Computed values

| Compound | Case | Method | Remark | Forward reaction barrier [eV] | Barrier height for the reverse reaction [eV] | Reaction energy, ΔE [eV] |
|---|---|---|---|---|---|---|
| an O vacancy near the interface of Al2O3 on Si(001) | 2.8 Å into the amorphous Al2O3 from interface 1, the upper (001) face of Si against Al2O3, total charge 0, reaction: the O vacancy + H2 → 2 H on its cations | HISS | one path at one site in one model; not checked against measurements | 0.82 | 2.09 | -1.27 |